Calculated properties

We ran DFT-r2SCAN on Ir on Zr's site in amorphous Ru50Zr50 (mean over sites) (remark: this method missed its lab check; a learned potential made the glass; only 1 site gave a value; sites were chosen for an easy hop of the host's atom) and found that its activation energy of the vacancy hop relative to Zr's own (barrier difference less binding) is 0.13 eV.